DFT results

r²SCAN predicts that CsPd₂F₅ (Imma) (temperature: 300 K) has a cubic force at classical thermal amplitudes (% of harmonic) of 23, a percent of heat-carrying phonon scattering due to four-phonon processes of 21 and a Wigner coherence term as a percentage of total κ_L of 24.
r²SCAN gives PdPtS₂ (Pmna) (temperature: 600 K) a cubic force at classical thermal amplitudes (% of harmonic) of 21, a percent of heat-carrying phonon scattering due to four-phonon processes of 23 and a Wigner coherence term as a percentage of total κ_L of 1.
r²SCAN+U gives MgNiSiO4 (Pnma) (at 600 K) a cubic force at classical thermal amplitudes (% of harmonic) of 19, a percent of heat-carrying phonon scattering due to four-phonon processes of 8 and a Wigner coherence term as a percentage of total κ_L of 13.
r²SCAN gives LaAuOS (Cmme) (at 600 K) a cubic force at classical thermal amplitudes (% of harmonic) of 26, a percent of heat-carrying phonon scattering due to four-phonon processes of 26 and a Wigner coherence term as a percentage of total κ_L of 10.
r²SCAN+U predicts that Fe₅O₈ (C2/m) (temperature: 600 K) has a cubic force at classical thermal amplitudes (% of harmonic) of 23, a percent of heat-carrying phonon scattering due to four-phonon processes of 13 and a Wigner coherence term as a percentage of total κ_L of 22.
r²SCAN+rVV10 predicts that CaAl₂Se₄ (Cccm) (temperature: 600 K) has a cubic force at classical thermal amplitudes (% of harmonic) of 23, a percent of heat-carrying phonon scattering due to four-phonon processes of 17 and a Wigner coherence term as a percentage of total κ_L of 18.
r²SCAN gives TaRh2 (Pnma) (at 300 K) a cubic force at classical thermal amplitudes (% of harmonic) of 15, a percent of heat-carrying phonon scattering due to four-phonon processes of 6 and a Wigner coherence term as a percentage of total κ_L of 6.
r²SCAN+U predicts that Mn3Fe2Ge3O12 (Ia-3d) (at 300 K) has a cubic force at classical thermal amplitudes (% of harmonic) of 15, a percent of heat-carrying phonon scattering due to four-phonon processes of 15 and a Wigner coherence term as a percentage of total κ_L of 70.
r²SCAN gives NiGe₃P₄ (I-42m) (temperature: 600 K) a cubic force at classical thermal amplitudes (% of harmonic) of 22, a percent of heat-carrying phonon scattering due to four-phonon processes of 15 and a Wigner coherence term as a percentage of total κ_L of 1.
r²SCAN predicts that Ca₃Al₂P₄ (C2/c) (temperature: 300 K) has a cubic force at classical thermal amplitudes (% of harmonic) of 17, a percent of heat-carrying phonon scattering due to four-phonon processes of 16 and a Wigner coherence term as a percentage of total κ_L of 13.
r²SCAN gives 27R-silicon carbide (R3m) (temperature: 600 K) a cubic force at classical thermal amplitudes (% of harmonic) of 15, a percent of heat-carrying phonon scattering due to four-phonon processes of 4 and a Wigner coherence term as a percentage of total κ_L of 1.
r²SCAN gives Mg3SbN (Pm-3m) (at 600 K) a cubic force at classical thermal amplitudes (% of harmonic) of 20, a percent of heat-carrying phonon scattering due to four-phonon processes of 17 and a Wigner coherence term as a percentage of total κ_L of 9.
r²SCAN gives antifluorite Li2S (Fm-3m) (at 300 K) a cubic force at classical thermal amplitudes (% of harmonic) of 23, a percent of heat-carrying phonon scattering due to four-phonon processes of 9 and a Wigner coherence term as a percentage of total κ_L of 2.
r²SCAN+rVV10 predicts that Na4CdP2 (R-3m) (at 300 K) has a cubic force at classical thermal amplitudes (% of harmonic) of 24, a percent of heat-carrying phonon scattering due to four-phonon processes of 9 and a Wigner coherence term as a percentage of total κ_L of 8.
r²SCAN gives ZnBeS2 (I-42d) (at 600 K) a cubic force at classical thermal amplitudes (% of harmonic) of 25, a percent of heat-carrying phonon scattering due to four-phonon processes of 13 and a Wigner coherence term as a percentage of total κ_L of 2.
r²SCAN predicts that Na₃Mg₂P₅O₁₆ (P2/c) (temperature: 300 K) has a cubic force at classical thermal amplitudes (% of harmonic) of 14, a percent of heat-carrying phonon scattering due to four-phonon processes of 20 and a Wigner coherence term as a percentage of total κ_L of 36.